First-principles data

tetragonal CaLa$_{2}$Cu$_{2}$O$_{6}$ in #139, (1 0 1) facet, 7.4 Å slab by HSE06 => work function 4.5 eV